First-principles data

Mo4MnFeB4 (space group P4/m) (+2% biaxial strain in the (001) plane) was studied in SevenNet-0 (machine-learned potential), where its elastic strain energy equals 7.505 meV per atom and its average in-plane stress (σxx + σyy)/2 (tensile > 0) equals 6.059 GPa.
Within r2SCAN, cubic Cs2 Ge1 I6 (space group No. 225) (-3.6% uniaxial strain along [110]) is found to have an elastic strain energy of 3.072 meV per atom and a σ_uniaxial (tensile > 0) of -0.709 GPa.
tetragonal ordered Sn₀.₂₅Si₀.₇₅ (space group No. 115) (-1% biaxial strain in the (110) plane) was studied in GFN1-xTB (tight binding), where its elastic strain energy equals 1.642 meV per atom and its average in-plane stress (σxx + σyy)/2 (tensile > 0) equals -1.092 GPa.
Within PBE, SnSiO4 (space group P21) (+1.5% uniaxial strain along [001]) is found to have an elastic strain energy of 0.382 meV per atom and a σ_uniaxial (tensile > 0) of 0.372 GPa.
monoclinic Al4 O8 Sn1 (space group No. 12) (-0.75% biaxial strain in the (001) plane) was studied in SevenNet-0 (machine-learned potential), where its elastic strain energy equals 1.235 meV per atom and its average in-plane stress (σxx + σyy)/2 (tensile > 0) equals -2.426 GPa.
orthorhombic titanium(IV) oxide (space group No. 62) (+3% biaxial strain in the (001) plane, other dimensions held) was studied in Buckingham (force field) (remark: doubtful: it relaxed to a cell whose proportions differ from the given one's by over 8%), where its elastic strain energy equals 24.92 meV per atom and its average in-plane stress (σxx + σyy)/2 (tensile > 0) equals 7.277 GPa.
monoclinic Al2 Ga3 In1 N6 (space group No. 8) (+3% biaxial strain in the (010) plane, other dimensions held) was studied in PBEsol, where its elastic strain energy equals 26.54 meV per atom and its average in-plane stress (σxx + σyy)/2 (tensile > 0) equals 11.62 GPa.
Within MACE-MPA-0 (machine-learned potential), orthorhombic Ge1 O8 Si1 Sn2 (space group No. 65) (+4.5% biaxial strain in the (001) plane, other dimensions held) is found to have an elastic strain energy of 48.78 meV per atom and an average in-plane stress (σxx + σyy)/2 (tensile > 0) of 14.03 GPa.
beta-trigermanium tetranitride (-1.2% biaxial strain in the (0001) plane) was studied in SevenNet-0 (machine-learned potential), where its elastic strain energy equals 3.885 meV per atom and its average in-plane stress (σxx + σyy)/2 (tensile > 0) equals -4.138 GPa.
Within SevenNet-l3i5 (machine-learned potential), hexagonal Mo2 Ni3 P1 (space group No. 194) (-0.75% biaxial strain in the (10-10) plane) is found to have an elastic strain energy of 1.866 meV per atom and an average in-plane stress (σxx + σyy)/2 (tensile > 0) of -3.302 GPa.
monoclinic Ag5 Cu1 Sn2 (space group No. 6) (+0.8% biaxial strain in the (001) plane) was studied in PET-MAD-S 1.6 (machine-learned potential), where its elastic strain energy equals 0.578 meV per atom and its average in-plane stress (σxx + σyy)/2 (tensile > 0) equals 0.649 GPa.
Be4ReGa (space group F-43m) (+3% uniaxial strain along [111], other dimensions held) was studied in SevenNet-l3i5 (machine-learned potential), where its elastic strain energy equals 1.573 meV per atom and its σ_uniaxial (tensile > 0) equals 3.260 GPa.
monoclinic Ge3 Si5 Sn4 (space group No. 8) (+3% biaxial strain in the (100) plane) was studied in PBEsol, where its elastic strain energy equals 14.15 meV per atom and its average in-plane stress (σxx + σyy)/2 (tensile > 0) equals 2.815 GPa.
Within PET-OMat-S (machine-learned potential), CdSe (space group Fm-3m) (+3.6% uniaxial strain along [111]) is found to have an elastic strain energy of 6.958 meV per atom and a σ_uniaxial (tensile > 0) of 2.643 GPa.
orthorhombic ordered Zr₀.₂₅Ti₀.₇₅O₂ (space group No. 21) (-1% uniaxial strain along [001]) was studied in MACE-MPA-0 (machine-learned potential), where its elastic strain energy equals 0.661 meV per atom and its σ_uniaxial (tensile > 0) equals -1.677 GPa.
Within PBEsol, Ti2SiGe3 (space group C222) (+1% biaxial strain in the (001) plane) is found to have an elastic strain energy of 2.439 meV per atom and an average in-plane stress (σxx + σyy)/2 (tensile > 0) of 2.551 GPa.
Within PET-MAD-S 1.6+D3(BJ) (machine-learned potential), hexagonal indium(II) sulfide (space group No. 187) (-1.5% biaxial strain in the (0001) plane) is found to have an elastic strain energy of 3.779 meV per atom and an average in-plane stress (σxx + σyy)/2 (tensile > 0) of -1.642 GPa.
cubic Mo1 O6 Sr2 Zn1 (space group No. 225) (+1% uniaxial strain along [001]) was studied in CHGNet 0.3.0+D3(BJ) (machine-learned potential), where its elastic strain energy equals 0.402 meV per atom and its σ_uniaxial (tensile > 0) equals 0.996 GPa.
orthorhombic Ba2 Mn1 O6 V1 (space group No. 25) (-1.5% biaxial strain in the (001) plane) was studied in PBEsol (remark: doubtful), where its elastic strain energy equals 4.905 meV per atom.
Within PBEsol, InGaAs2 (space group Cm) (+0.8% uniaxial strain along [010]) is found to have an elastic strain energy of 0.362 meV per atom and a σ_uniaxial (tensile > 0) of 0.599 GPa.
orthorhombic Mo2 Ta1 Ti1 (space group No. 44) (+2% biaxial strain in the (100) plane) was studied in EAM (force field), where its elastic strain energy equals 11.12 meV per atom and its average in-plane stress (σxx + σyy)/2 (tensile > 0) equals 5.293 GPa.
CsLaAl2Ge2 (space group Pmm2) (+1.2% biaxial strain in the (001) plane) was studied in SevenNet-0 (machine-learned potential), where its elastic strain energy equals 1.466 meV per atom and its average in-plane stress (σxx + σyy)/2 (tensile > 0) equals 0.699 GPa.
Within SevenNet-l3i5 (machine-learned potential), SiO2 (space group Fddd) (+3.6% uniaxial strain along [001], other dimensions held) is found to have an elastic strain energy of 9.711 meV per atom and a σ_uniaxial (tensile > 0) of 6.200 GPa.
A sheet of W2S3Se (+1% biaxial strain in its plane) was studied in PBE, where its elastic strain energy equals 2.885 meV per atom and its avg. in-plane σ2D (tension > 0) equals 1.605 N/m.
Within r2SCAN+D3(BJ), hexagonal gallium monosulfide (space group No. 187) (+1.5% biaxial strain in the (0001) plane) is found to have an elastic strain energy of 4.312 meV per atom and an average in-plane stress (σxx + σyy)/2 (tensile > 0) of 2.144 GPa.
Ni4Cd3Si3 (space group Pm) (+1.6% biaxial strain in the (100) plane) was studied in PBEsol (remark: doubtful), where its elastic strain energy equals 4.660 meV per atom.
Within rev-vdW-DF2, monoclinic O8 Sn7 Zn1 (space group No. 8) (-2% uniaxial strain along [100]) is found to have an elastic strain energy of 0.638 meV per atom and a σ_uniaxial (tensile > 0) of -0.399 GPa.
Within PBEsol, rhombohedral Bi1 K2 O6 Sb1 (space group No. 146) (-3% biaxial strain in the (10-10) plane) is found to have an elastic strain energy of 9.674 meV per atom and an average in-plane stress (σxx + σyy)/2 (tensile > 0) of -3.174 GPa.
monoclinic Al1 Cu2 O4 Sc1 (space group No. 12) (+6.75% shear strain between [010] and [100]) was studied in PET-OMat-S (machine-learned potential), where its elastic strain energy equals 4.762 meV per atom and its shear component of the stress tensor equals 1.929 GPa.
Within PET-OMat-S (machine-learned potential), rhombohedral Co1 Ni3 Si4 (space group No. 146) (+6.75% shear strain between [0001] and [11-20]) is found to have an elastic strain energy of 9.887 meV per atom and a shear component of the stress tensor of 4.069 GPa.
Within MACE-MPA-0 (machine-learned potential), tetragonal lead zirconate titanate 50/50 (space group No. 87) (+1.5% biaxial strain in the (001) plane) is found to have an elastic strain energy of 4.702 meV per atom and an average in-plane stress (σxx + σyy)/2 (tensile > 0) of 3.647 GPa.
Be5Fe2Al4 (space group C2/m) (-1.2% biaxial strain in the (001) plane) was studied in PET-OMat-S (machine-learned potential), where its elastic strain energy equals 3.179 meV per atom and its average in-plane stress (σxx + σyy)/2 (tensile > 0) equals -3.775 GPa.